DFT results

vacuum-separated Hf0.5Zr0.5O2 (111) slab containing 2 cation planes and constructed from the non-centrosymmetric orthorhombic structure (space group Pca2_1), polar direction c, Hf/Zr/Hf/Zr plane sequence, each surface loses 4 O per 45 Å² cell and gains 2 F per O lost by HSE06 on r2SCAN+rVV10 geometries (remark: not checked against measurements; it may have no barrier to the lower form; only metastable) => vacuum-level shift on going from the negatively to the positively polarised face -0.46 eV, change in ionization potential relative to the bare film (from the bulk VBM, averaged over both surfaces) 2.88 eV
gaseous MoEtCl⁻, sextet, rearranged, anion of: chloro(ethyl)molybdenum by ωB97X-D3(BJ) => Mo Hirshfeld charge 0.05 e, Cl Hirshfeld charge -0.54 e, Hirshfeld spin population on the Mo atom 4.68, Hirshfeld spin population on the Cl atom 0.14
pre-reaction complex of the gas-phase ligand exchange RhCl(CO)2 + Al(C2H5)3 → Rh(C2H5)(CO)2 + Al(C2H5)2Cl, S = 0 by PBE0-D3(BJ)//ωB97X-D3(BJ) (remark: not checked against measurements) => H − H(separated reactants) at 298 K -141.2 kJ mol⁻¹
[Cu(OH)3(H2O)](aq), S = 0 state in square-planar geometry by ωB97M-V/SMD//B3LYP-D4 with no outer waters => minimum Cu–OH Wiberg bond order 0.40, WBI_max(Cu–OH) 0.49, Wiberg bond index (WBI) of the Cu–water bond 0.19
RuSi (ruthenium monosilicide) [Pm-3m], tensile axis ∥ [111], all other σij = 0 by PBEsol (remark: past the first instability in r2SCAN) => Cauchy stress at 25% tensile strain 21.9 GPa, Cauchy stress at 27.5% tensile strain 22.0 GPa, Cauchy stress at 30% tensile strain 21.9 GPa, Cauchy stress at 32.5% tensile strain 21.8 GPa, Cauchy stress at 35% tensile strain 21.7 GPa, Cauchy stress at 37.5% tensile strain 21.6 GPa
N2 adsorbed on the Si-terminated (112) surface of tetragonal MoSi2 by rev-vdW-DF2 (remark: this method missed its lab check) => adsorbate binding energy (negative = attractive) -0.12 eV, ΔE_form (ref. NH3(g) and H2(g)) 1.56 eV
elementary step cyclo[C(CCH)CHCH(O)CHCHCH]* + O* -> cyclo[C(CC)CHCH(O)CHCHCH]* + OH* on the Mo(111) surface by harmonic transition-state theory on r2SCAN+rVV10//rev-vdW-DF2 (remark: the same calculation in rev-vdW-DF2 missed its lab check on barriers) => log10 of the forward rate coefficient in s⁻¹ per surface site at 200 °C, for unit coverages of the reactants 3.0, log10 of the forward rate coefficient in s⁻¹ per surface site at 300 °C, for unit coverages of the reactants 4.8, log10 of the forward rate coefficient in s⁻¹ per surface site at 400 °C, for unit coverages of the reactants 6.0, log10 of the reverse reaction rate per site in s⁻¹ at unit coverages and 300 °C 4.4
gaseous In(MeCp)Me, name: methyl(methylcyclopentadienyl)indium by binary-encounter-Bethe (BEB) theory on Hartree-Fock orbitals with an ωB97M-V threshold (remark: not checked against measurements) => rate coefficient for ionization by electron impact (Maxwell–Boltzmann distribution, k_BT_e = 2 eV) 1.6e-15 m³/s, rate coefficient for ionization by electron impact (Maxwell–Boltzmann distribution, k_BT_e = 3 eV) 8.1e-15 m³/s, rate coefficient for ionization by electron impact (Maxwell–Boltzmann distribution, k_BT_e = 5 eV) 3.8e-14 m³/s, rate coefficient for ionization by electron impact (Maxwell–Boltzmann distribution, k_BT_e = 10 eV) 1.6e-13 m³/s